DFT results

[LC-ωPBE-D3(BJ)/SMD//B3LYP-D4] aqueous cleavage of the Si-Si bond of Si(OH)3-SiH2BH3⁻ (a cluster model of boron-doped silicon) by water, 3 further explicit waters, in pure water, associative path (remark: this method missed its lab check; the change with temperature is unreliable): log10 of the Eyring rate per bond in s⁻¹ (80 °C, in pure water) = -14.2, log10 of the Eyring rate per bond in s⁻¹ (160 °C, in pure water) = -11.0
[LC-ωPBE-D3(BJ)/SMD//B3LYP-D4] cleavage of the Si–O bond by aqueous H2F3⁻ in the Si(OSiH3)3-OSiH3 cluster model of SiO2, 3 further explicit waters, etchant at 1 mol/L, associative path (remark: this method missed its lab check; the change with temperature is unreliable): log10 of the Eyring rate per bond in s⁻¹ (80 °C, 1 mol/L of etchant) = 1.8
[PBE0-D3(BJ)/SMD//B3LYP-D4] aqueous-phase reaction of HF2⁻ with Si(SiH3)(OH)2-SiH3 (Si cluster model) that breaks the Si-Si bond, 6 further explicit waters, etchant at 1 mol/L, associative path (remark: this method missed its lab check; the change with temperature is unreliable): log10 of the Eyring rate per bond in s⁻¹ (80 °C, 1 mol/L of etchant) = 2.9
[r2SCAN-D4/SMD//B3LYP-D4] the aqueous cleavage of the Zn-O bond of Zn(OH)(H2O)2-OSn(OH)3 (a cluster model of an oxide of In, Ga, Zn or Sn, such as IGZO or ITO) by HF, 3 further explicit waters, etchant at 1 mol/L, a path on which the metal first binds the new group (remark: this method missed its lab check; the change with temperature is unreliable; the metal has fewer neighbors than in many solids, so may react far more easily than its film; the metal may hold too few waters; ωB97M-V's barriers on metals are below measured ones; forms with a further bridge, which can be much lower, were left out): log10 of the Eyring rate per bond in s⁻¹ (80 °C, 1 mol/L of etchant) = 6.5